At the r2SCAN+rVV10 level, a surface Si atom (bonded to 4 Ni and Si, and to S of the adsorbate; level with the adsorbate-free surface's top heavy atom) beside intact adsorbed SOCl2 on bare Pnma-NiSi(010) (shortest cell edge along b) (adsorbed at a surface density of 0.89 × 10¹⁴ per cm²) (remark: the thin slab distorts; the surface is metastable, as it has a lower form; at best metastable, as a reacted form is lower) shows a shortest Si-Ni bond distance of 2.30 Å, a longest Si–Ni bond length of 2.39 Å, a Si-Si bond distance of 2.52 Å and a Si(surface)-S(adsorbate) bond distance of 2.52 Å.